DFT results

PW6B95-D3(BJ)//ωB97X-D3(BJ) predicts that the SiCl(CH3)3···Si(O)(OSiH3)3 reactant complex on the gas-phase pathway to SiCl(CH2)(CH3)2 + Si(OH)(OSiH3)3 (doublet; second reactant: a molecular model of a non-bridging oxygen, which is an Si-O radical; surface modeled: silica) (remark: not checked against measurements) has an enthalpy at 298 K relative to the separated reactants of -33.4 kJ/mol.
rev-vdW-DF2 gives the H-transfer step from adsorbed CH3CH2CH2CH3 to the Rh(211) surface, CH3CH2CH2CH3* → CH3CH2CH2CH2* + H* (remark: this method missed its lab check) an activation barrier from the adsorbed reactant of 0.52 eV and an energy of the transition state relative to the gas-phase reactant of -0.14 eV.
RPBE//r2SCAN+rVV10 predicts that the reaction Al* + Ga(CH3)3(g) → [1 Ga in Al's place]* + Al(CH3)3(g) at a top Al atom (originally bonded to 3 O) on clean α-Al2O3(0001) (surface area of 1.37 nm² per cell) (remark: not checked against measurements) has a reaction energy of the conversion of 2.26 eV.
ωB97M-V//ωB97X-D3(BJ) gives the gas-phase dissociation W(OMe)4⁺ → W(OMe)3 + OCH3⁺ (rearranged) (remark: not checked against measurements) a dissociation energy at 0 K of 5.09 eV.
PBEsol on rescaled r2SCAN geometries gives a free-standing 0.91 nm thick (110) film of WSi2 (I4/mmm) (4 atomic layers) a density of states at the Fermi level of 0.482 states/(eV atom).
PBEsol ΔSCF on r2SCAN+rVV10 geometries predicts that a Cl atom (bonded to Al; one of 3 alike) of intact adsorbed AlCl3 on Ru(0001) with 1 ML of H in fcc sites (θ = 0.99 nm⁻²) (remark: not checked against measurements) has a core-level Cl 2p3/2 binding-energy shift (relative to Cl bonded to Al in gaseous AlCl3, after adding the adsorbate-free surface's work function) of -3.49 eV.
HSE06-D3//r2SCAN+rVV10 gives F2/Ge(100)-p(2×2), clean surface with buckled dimers (coverage 0.78 per nm², reacted: split into 2 × F (on Ge), 1 F-F bond opened) (remark: the same calculation in r2SCAN+rVV10 missed its lab check) a reactive adsorption energy from the gas (negative if exothermic) of -7.45 eV.
ωB97M-V/SMD//B3LYP-D4 gives the aqueous cleavage of the Al-O bond of [C2H8AlO8]⁺ (SMILES O=C1[O][Al+:1](<-[OH2])(<-[OH2])(<-[OH2])(<-[OH2:2])[O]C1=O, between its mapped atoms) by water (3 extra explicit H2O, pure water, water-exchange reaction) (remark: this method missed its lab check; ωB97M-V's barriers on metals are below measured ones) a gas-phase electronic part of the Gibbs energy barrier at 25 °C of 37.2 kJ/mol, a continuum solvation part of the Gibbs energy barrier at 25 °C of 14.2 kJ/mol, a zero-point part of the Gibbs energy barrier at 25 °C of -9.4 kJ/mol, a thermal enthalpy part of the Gibbs energy barrier at 25 °C of 2.0 kJ/mol and an entropic (-TΔS) part of the Gibbs energy barrier at 25 °C of -6.2 kJ/mol.
RPBE at r2SCAN's lattice predicts that a Pt_{Si}-H_{i} pair in silicon (Si) (Cs geometry, charge q = 0) has a bond length H-Pt (at the defect, 64-site cell, one k-point) of 1.635 Å.
rev-vdW-DF2//r2SCAN+rVV10 predicts that atomic O adsorbed on dried amorphous SiO2, with strained, exposed Si and 1.4 free OH per nm² (θ = 0.69 nm⁻²) (remark: the same calculation in r2SCAN+rVV10 missed its lab check; one small patch, and a learned potential made the glass; the surface is metastable, as it has a lower form; a bond of the surface opens) has an adsorption energy (negative if bound) of -2.77 eV and an adsorption energy (against half a free O2 molecule) of 0.31 eV.
LDA on r2SCAN+rVV10 geometries gives an unsupported 6-cation-layer (011) slab cleaved from ferroelectric o-ZrO2 (Pca21) (P along c, adsorption of 1 OH⁻ on the P+ surface and 1 H⁺ on the P− surface per 38 Å²) (remark: not checked against measurements; sensitive to the arrangement of H) a vacuum level at the polarization's positive face minus that at its negative face of 0.86 eV.
r2SCAN+rVV10 on rescaled rev-vdW-DF2 geometries predicts that B in place of one Co atom in the top plane of the Co/Si-terminated CoSi2(110) surface (remark: the same calculation in rev-vdW-DF2 missed its lab check on pure metals) has a substitution energy (B taken from gaseous BH3 minus 3/2 H2, Co returned to ferromagnetic solid Co) of 0.19 eV and a segregation energy (from the like site 3.8 Å deep, negative if this site is favored) of -0.30 eV.
r2SCAN-D4/SMD//B3LYP-D4 predicts that the aqueous cleavage of the Si-O bond of Si(CH(CH3)2)(OH)2-OSiH3 (a cluster model of a low-k film or a silane's monolayer) by water (helped by H3PO4) (microsolvated by 3 extra waters, 1 mol/L etchant, associative route) (remark: this method missed its lab check; the change with temperature is unreliable) has a log10 of the Eyring rate per bond in s⁻¹ (80 °C, 1 mol/L of etchant) of -2.6 and a log10 of the Eyring rate per bond in s⁻¹ (160 °C, 1 mol/L of etchant) of -1.9.
PBEsol ΔSCF on r2SCAN+rVV10 geometries predicts that a Zr atom (in C9H17N2Zr; bonded to 2 N and 5 C, and to 2 O of the surface) of reacted ZrCp(NMe2)3 (split into C9H17N2Zr (on Mo and O) and C2H6N (on Mo)) on Mo(110) with half a monolayer of O adsorbed at three-fold hollows in a (2×1) pattern (θ = 0.89 nm⁻²) (remark: not checked against measurements; other products may be lower; less sure for a transition metal in a compound) has a core-level Zr 3d5/2 binding-energy shift (relative to Zr bonded to 3 N and 5 C in gaseous ZrCp(NMe2)3, after adding the adsorbate-free surface's work function) of 0.61 eV.
r2SCAN-D4/SMD//B3LYP-D4 gives the aqueous cleavage of the Ge-Te bond of GeH2(OH)-TeGeH3 (a cluster model of GeTe) by HF (3 further explicit waters, etchant at 1 mol/L, an alternative to the lowest path found, associative path) (remark: this method missed its lab check) a Gibbs energy barrier at 25 °C (largest rise from the reactants or any minimum reached first) of 56.8 kJ/mol.
r2SCAN+rVV10 gives chlorine-modified amorphous HfO2 (bare starting surface, 2.5 substitutions/nm², each replacing one O with 2 Cl) (surface area of 1.20 nm² per cell) (remark: a rebuilt layer, which a real surface needn't reach; one patch of a glass that a learned potential made) a mean Bader charge before the modification (surface Hf bonded to 1 Cl of the added atoms) of 2.67 e, a mean Bader charge after the modification (surface Hf bonded to 1 Cl of the added atoms) of 2.67 e, a mean length of the intact back bonds to O before the modification (surface Hf bonded to 1 Cl of the added atoms) of 2.148 Å and a mean length of the intact back bonds to O after the modification (surface Hf bonded to 1 Cl of the added atoms) of 2.137 Å.
PBE0-D3(BJ)//ωB97X-D3(BJ) predicts that dissociative electron ionisation of an isolated AsI3 molecule giving neutral AsI2, I⁺ and 2 outgoing electrons (remark: not checked against measurements) has a thermochemical threshold energy at 0 K of 12.28 eV.
HSE06-D3(BJ)//r2SCAN+rVV10 predicts that the reaction Zn* + 2 F* + 2 Hdmae(g) → Zn vacancy + Zn(dmae)2(g) + 2 HF(g) (dmae = 2-dimethylaminoethoxide) at a top Zn atom (originally bonded to 4 F and 1 O) on fluorinated wurtzite ZnO(10-10) with 11.9 F/nm² (surface area of 1.34 nm² per cell) (remark: r2SCAN+rVV10 missed its lab check on which materials etch; the surface is metastable, as it has a lower form) has an overall reaction energy per atom removed of 2.26 eV.
binary-encounter-Bethe (BEB) theory on Hartree-Fock orbitals with an ωB97M-V threshold predicts that gaseous GeH2Et2 (name: diethylgermane) (remark: not checked against measurements) has a peak total electron-impact ionization cross section of 15.2 Å² and an electron energy at the peak of the ionization cross section of 70 eV.
DFT (r2SCAN) gives a freestanding 0.42-nm-thick (110)-oriented thin film of aluminum (Al) (Fm-3m, #225) (3 monolayers, 300 K, transport along [001]) (remark: not checked against measurements) a ballistic conductance per width of 6.76 G₀/nm, a ballistic conductance per cross-sectional area of 1.24 ×10¹⁵ S/m², a ratio to the bulk's ballistic conductance per area of 0.838 and a ratio to the bulk's conductivity (at the same constant relaxation time) of 0.724.
r2SCAN+rVV10//rev-vdW-DF2 predicts that Ni(CH3CH(CH3)NC(CH2)NCH(CH3)CH3)/NiSi2(111) (Si-terminated) (remark: the same calculation in rev-vdW-DF2 missed its lab check) has a formation energy (against Ni(s), CH4(g), NH3(g) and H2(g)) of 6.46 eV.
optB88-vdW//rev-vdW-DF2 predicts that CH3CH2CH2CH(a) → CH3CH2CH2C(a) + H(a) on NiSi(111)-Ni/Si (remark: not checked against measurements) has a reaction energy (each species adsorbed separately) of 0.05 eV.
RPBE//r2SCAN+rVV10 gives initially clean Ni(110) after adsorption of 23.6 H atoms per nm² (surface area of 0.68 nm² per cell) (remark: its electronic state is in doubt; r2SCAN+rVV10 missed its lab check on level shifts) a work function of 5.40 eV and a change in work function from the unmodified surface of 1.09 eV.
LAK with a full core hole on r2SCAN geometries predicts that an O atom (neighbours Zn at 2.00 Å (which has 4 O), In at 2.15 Å (6 O), In at 2.16 Å (6 O), In at 2.20 Å (6 O)) in amorphous InGaZnO4 (quenched sample no. 2, free of defects, convolved with a 1 eV broadening function, energies calibrated on the observed peak of ZnO) (remark: not checked against measurements; a learned potential made the glass) has a peak cross-section of the O K-edge absorption (1st of 3 peaks) of 0.93 Mb, a peak cross-section of the O K-edge absorption (2nd of 3 peaks) of 0.78 Mb and a peak cross-section of the O K-edge absorption (3rd of 3 peaks) of 0.77 Mb.